{"compound": "NaLiTa2O6", "space_group": "R32", "method": "GGA-PBEsol", "energy of mixing from LiTaO3 and NaTaO3 in the R-3c structure [meV/atom]": 18.61}